Simulation summary

## Al2InPdBa (I4mm)
SevenNet-l3i5 (machine-learned potential) results
volume: 24.4 Å³ per atom